{"formula": "F/NH-terminated β-Si₃N₄(0001) (6.0 F/nm², 6.0 NH/nm²)", "case": "etch step (*N)2(*NH)SiF + CF4(g) → (*N)2SiF2 + *NH(CF3) (CF4 breaking the Si-N back bond (to *NH)), 1.50 nm² supercell", "xc": "r²SCAN+rVV10", "length of the new silicon–fluorine bond in the reaction product [Å]": 1.60, "length of the new nitrogen–carbon bond in the reaction product [Å]": 1.44}
{"formula": "a-Si₂N₂O slab carrying 1.7 NH₂, 3.4 OH and 3.4 NH per nm² of surface", "case": "etch step (*N)(*O)2SiF + HF(g) + NH3(g) → (*N)(*O)SiF2 + *OH + NH3(g) (HF breaking the Si-O back bond, with NH3 as the proton's relay), initial Si coordination: F 1.59, O 1.62, O 1.62, N 1.70 Å, 1.62 Å bond broken, cell area 1.18 nm²", "xc": "r²SCAN+rVV10", "remark": "its edge-sharing tetrahedra may be unusually reactive; one patch of a glass that a learned potential made; one site of one small amorphous model; the surface is metastable, as it has a lower form", "length of the new silicon–fluorine bond in the reaction product [Å]": 1.58, "length of the new oxygen–hydrogen bond in the reaction product [Å]": 0.97}